Calculated properties

Within r2SCAN meta-GGA, Bi₂Dy₄S₉ (space group Pnma, orthorhombic) is found to have a ΔE_f of -1.70 eV/atom. Experiment gives VO2 (rutile, P42/mnm) a Curie-Weiss temperature of -720 K (magnetic susceptibility). Within r²SCAN+U, VO2 (space group C2/c) is found to have a Curie temperature (Tc) of 81 K, a magnetic ordering temperature in the mean-field approximation of 126 K, a T_CW of 126 K, a magnon bandwidth W of 113 meV, a quadratic spin-wave dispersion coefficient of 86 meV Å² and a micromagnetic exchange stiffness of 1.0 pJ/m. Ba4CuZn3 (space group Pmm2) was studied in r2SCAN meta-GGA, where its number of 5p electrons per barium atom in filled states equals 6.0, its E_F-referenced center of mass of the occupied Ba 5p partial DOS equals -14.31 eV, its number of 3d electrons per copper atom in filled states equals 9.9, its E_F-referenced center of mass of the occupied Cu 3d partial DOS equals -2.74 eV, its number of 3d electrons per zinc atom in filled states equals 10 and its E_F-referenced center of mass of the occupied Zn 3d partial DOS equals -7.17 eV. IrNb₂Se₆ (space group C2/m, monoclinic) was studied in r²SCAN+rVV10, where its volume per atom equals 22.2 Å³ per atom.